DFT results

Compound & Symmetry & Case & Functional & Remark & Result \\
\hline
amorphous Si$_{44}$N$_{62}$H$_{26}$ (a model of SiN:H at 20 at.% H concentration) & - & one CO molecule & r2SCAN+rVV10 & not checked against measurements; the glass is a bond-switching model; for the intact gas, which may also react with the glass & E$_{sol}$ (most stable site, vs. free gas, < 0 if bound, median of 5 cells) -0.04 eV; zero-point-corrected solution energy at the lowest-energy site (gas-phase reference, negative when bound, median over 5 cells) 0.00 eV \\
rock salt Zn0.67Mg0.33O with uncompensated vacancies on 2.08% of the O sites & - & no applied stress, one SQS realization with cell contents Zn$_{32}$Mg$_{16}$O$_{47}$ & HSE06 on r2SCAN+rVV10 geometries & not checked against measurements & valence band offset relative to the wurtzite phase (anion-aligned) 1.30 eV; conduction band minimum relative to that of the wurtzite phase, anion-aligned 0.78 eV \\
polar orthorhombic (Pca21) ZrO$_2$ with Gd on 6.25% of the cation sites and compensating vacancies on 1.56% of the O sites & - & (001) epitaxial film, biaxial strain of -2%, alloy modelled by one Zr$_{30}$Gd$_2$O$_{63}$ SQS, spatially uniform switching by oxygen transit through the metal planes, via Pbcm & GGA-PBEsol & not checked against measurements & E$_{reversed}$ − E$_{initial}$ (dopants fixed in place) 16.1 meV per formula unit; switched charge density along c divided by two (P$_s$) 68.2 μC/cm² \\
disilicon dinitride oxide & Cmc2$_1$ & nickel incorporated on the silicon sublattice & DD-RSH-CAM & less sure for a partly filled d or f shell; the carriers may be the host's own; a charge may not be stable; the host's gap may be too wide; this method missed its lab check & (+/2+) charge transition level above the VBM 0.66 eV; (+/2+) charge transition level below the CBM 7.45 eV \\
non-crystalline HfO$_2$ with 6.7 F atoms per square nanometre & - & ligand transfer F* + SiCl2(CH3)2 → Cl* + SiFCl(CH3)2, which hands Cl to a top Hf atom (originally bonded to 5 F and 1 O), 1.19 nm² supercell & HSE06-D3(BJ)//r2SCAN+rVV10 & not checked against measurements; one patch of a glass that a learned potential made; the surface is metastable, as it has a lower form & E$_{ads}$ before reaction (negative = bound) -1.14 eV; net reaction energy including product desorption, relative to the separated reactants -0.24 eV; E(adsorbed products) − E(separated reactants) -0.86 eV; product desorption energy 0.62 eV \\
hydrogenated amorphous silicon (a-Si:H) containing 10% hydrogen (H$_{12}$Si$_{108}$ supercell) & - & reaction Si-H + HF → Si-F + H2 of one molecule with one Si-H bond, cleaving one typical 1.5 Å bond, attacked Si center with r_Si–H = 1.50 Å and r_Si–Si = 2.30/2.30/2.36 Å, leaving H coordinated by 1 Si & PBE0-D3(BJ) on r2SCAN+rVV10 geometries & not checked against measurements; a learned potential made the glass; some cells of the glass have a lower form & encounter complex energy relative to the infinitely separated molecule and glass -0.33 eV \\
ordered Ge$_{0.25}$Si$_{0.75}$ & P$\bar{4}$m2 & iron interstitial defect, alloy with an ordered atomic arrangement & r2SCAN with HSE06 band edges & a lower state may be missing; this method missed its lab check on levels & zero-phonon energy for electron capture at a centre of charge +1 0.60 eV; lattice relaxation energy for electron capture by the +1 charge state 0.13 eV; emission bandwidth at 300 K for electron capture by a center of charge +1 0.20 eV \\
the aqueous cleavage of the Si-O bond of Si(CH3)3-OSiH3 (a cluster model of a low-k organosilicate) by HF with H3PO4 & - & 3 further explicit waters, etchant at 1 mol/L, its parts already together, direct path with no adduct & PBE0-D3(BJ)/SMD//B3LYP-D4 & this method missed its lab check & Gibbs energy change ΔG for forming the prereaction complex from the separated reactants at 25 °C 21.0 kJ/mol; G(TS) − G(separated reactants) for Si–F bond making, Si–O bond breaking and 4 H transfers at 25 °C 100.1 kJ/mol; ΔG(separated reactants → product complex) at 25 °C 22.6 kJ/mol \\
gas-phase dissociative ionization e⁻ + iPr-fmd → CH3CHNCHNCH(CH3)2⁺ + CH3 + 2 e⁻ & - & parent molecule: the neutral radical of the N,N'-diisopropylformamidinato ligand & B2GP-PLYP-D3(BJ)//ωB97X-D3(BJ) & not checked against measurements & thermochemical threshold at 0 K 9.41 eV \\
B4 zinc(II) oxide & - & vacancy–hydrogen complex (V$_{O}$–H$_{i}$), charge +1, atom: Zn with 3 O at 1.91 Å, 2.3 Å from the defect & r2SCAN ΔSCF & such values missed their lab check, which had only other elements; the H fills the vacancy & Zn 2p XPS chemical shift relative to the defect-free host 1.17 eV; initial-state component of the zinc 2p XPS chemical shift, referenced to the defect-free host 1.35 eV; screening contribution to the Zn 2p binding-energy shift with respect to the pristine crystal -0.18 eV \\
Yb in place of Al at the 180° domain wall on (10-10) in wurtzite AlN & - & the zigzag inversion boundary IDB*, charge 0, one defect per 93 Å² of wall, wall moving held flat & PBEsol on r2SCAN+rVV10 geometries & not checked against measurements & energy barrier for the domain wall to step through the defect in the easier direction 2.954 eV; energy barrier for the domain wall to step through the defect in the harder direction 3.068 eV; overall migration barrier of the domain wall past the defect in the easier direction 3.018 eV; highest overall energy barrier for domain-wall motion past the defect in the harder direction 3.068 eV; domain-wall propagation barrier in the absence of the defect, at equal wall area 2.868 eV \\
Cu(100) with a terrace Br coverage of 3.9 nm⁻² & - & etch step *CuBr + *Br → CuBr2(g) (the Cu is an adatom, and takes Br from the terrace), 1.01 nm² supercell & RPBE//r2SCAN+rVV10 & not checked against measurements & activation barrier -0.03 eV; reverse activation energy from the adsorbed products 0.20 eV \\
HCN* → CH* + N* on the Si-terminated TaSi$_2$(10$\bar{1}$2) surface & - & - & harmonic transition-state theory on rev-vdW-DF2 & this method missed its lab check on barriers & log10 k$_f$(200 °C) in s⁻¹ 4.4; log10 k$_f$(300 °C) in s⁻¹ 5.9; log10 k$_f$(400 °C) in s⁻¹ 7.0; log10 of the reaction probability per gas-surface collision at 300 °C 0.0 \\
the reaction CH2CHC* → CHCHC* + H* on Ir(111) & - & - & harmonic transition-state theory on optB88-vdW//rev-vdW-DF2 & the same calculation in rev-vdW-DF2 missed its lab check on barriers & log10 k$_f$(200 °C) in s⁻¹ 5.6; log10 k$_f$(300 °C) in s⁻¹ 7.0; log10 k$_f$(400 °C) in s⁻¹ 7.9; 300 °C reverse rate constant per site at unit coverages, log10(k/s⁻¹) 7.4 \\
amorphous In$_2$O$_3$ & - & In atom (bonded to 6 O; to 5 O without the defect; 3.65 Å from the defect) at an O vacancy holding one H (charge -1; as H on metal; the missing O was bonded to 3 In; nearest metals In at 1.8 Å, In at 1.9 Å, In at 2.2 Å, In at 3.5 Å and In at 3.5 Å) & LAK on r2SCAN geometries & such values missed their lab check, which had only other elements; a learned potential made the glass; it may ionize in a larger cell; metals trap two of the electrons, and in HSE06 such forms are almost never as stable as charge +1 & quadrupole coupling constant C_Q of ¹¹⁵In -158 MHz \\
4H-carborundum & P6$_3$mc & fluorine–vacancy complex (F$_{C}$–V$_{Si}$), at the hexagonal C site and the quasi-cubic Si site, total magnetic moment 0 μB (charge -1) and 1 μB (charge -2), metastable state of charge -2 & HISS & such barriers missed their lab check, and real ones can be far lower & nonradiative electron capture barrier in the Marcus approximation, charge state -1 before capture 0.00 eV; Marcus-theory energy barrier to hole capture, initial charge -2 2.11 eV \\
interstitial H atom near the interface of Al$_2$O$_3$ with GaN(0001) & - & 3.7 Å into amorphous Al$_2$O$_3$ from interface 1, Ga face (0001) of GaN against Al$_2$O$_3$, bonded to 1 O at charge +1 and to 2 Al at charge -1 & HSE & one site in one model; its depth differs with its charge; this method missed its lab check & thermodynamic charge-state transition energy (+1/-1) from the valence band top of GaN 2.78 eV; energy from the +1/-1 defect transition level up to the GaN CBM 0.43 eV; E$_t$ − E$_v$ (+1/-1), a-Al$_2$O$_3$ 3.60 eV; E$_{CBM}$(a-Al$_2$O$_3$) − ε(+1/-1) 1.84 eV \\
rutile stannic oxide & - & sodium incorporated on the tin sublattice & r²SCAN & this charge state isn't settled & Bader charge on Na for defect charge state q = +1 0.87 e \\
monoclinic P21/c Hf$_{0.5}$Zr$_{0.5}$O$_2$ with 12.5% cation-site Al doping and 3.12% of O sites vacant for charge compensation & - & on a (001) polar-phase template at -2% epitaxial strain, in its own energetically favored orientation, one Hf$_{14}$Zr$_{14}$Al$_4$O$_{62}$ quasirandom configuration & r2SCAN+rVV10 & - & Q$_{Bader}$(Al), mean 2.60 e; Q$_{Bader}$(Hf), mean 2.70 e; Q$_{Bader}$(Zr), mean 2.67 e; Q$_{Bader}$(O), mean -1.38 e \\
gas-phase ion-pair formation e⁻ + IrCp(NMe3) → Ir(NMe3)⁺ (rearranged) + Cp⁻ + e⁻ & - & - & r2SCAN-D4//ωB97X-D3(BJ) & not checked against measurements & thermochemical threshold at 0 K 7.47 eV \\
BCl$_3$ adsorbate on non-crystalline Al$_2$O$_3$ with an areal density of 7.2 OH groups per nm² & - & molecular adsorption, coverage 0.90 nm⁻² & rev-vdW-DF2//r2SCAN+rVV10 & not checked against measurements; one small patch, and a learned potential made the glass; the surface is metastable, as it has a lower form; a bond of the surface opens & electronic adsorption energy ΔE$_{ads}$, exothermic negative -1.59 eV \\
free-standing (01-11) film of 3 cation layers cut from hexagonal (P-3m1) La2O3 & - & bare slab, Miller indices for a 3.9 × 3.9 × 6.1 Å cell & HSE06 on r2SCAN+rVV10 geometries & not checked against measurements & surface formation energy (mean of both faces) 0.69 J m-2; energy relative to the bulk hexagonal (P-3m1) phase 393.7 meV per cation; abs. face-to-face vacuum-level offset 0.00 eV \\
Ta adatom on Al/Ta-terminated D022 Al3Ta(112) & - & bulk-terminated surface & PBEsol + transition-state theory with r2SCAN vibrations & the same calculation in r2SCAN missed its lab check on pure metals' adatoms; its lowest form is Ta on Al's site plus Al adatom; a lower path may exist & decimal logarithm of the defect diffusivity in cm²/s for surface migration along [11$\bar{1}$] at 300 °C -21.1; lg(δD) for surface mass transport parallel to [11$\bar{1}$], δD in cm³/s, T = 100 °C, stoichiometric crystal -60.7; lg(δD) for surface mass transport parallel to [11$\bar{1}$], δD in cm³/s, T = 300 °C, stoichiometric crystal -42.7; lg(δD) for surface mass transport parallel to [11$\bar{1}$], δD in cm³/s, T = 400 °C, stoichiometric crystal -37.7 \\
In-Ga-O in the amorphous phase (In:Ga at. ratio 3:1) & - & Ga atom (bonded to 4 O at 1.80 to 1.90 Å), quenched sample no. 3, free of defects & HSE06 on r2SCAN geometries & such values missed their lab check; a learned potential made the glass & NQCC C_Q for Ga-71 21.2 MHz \\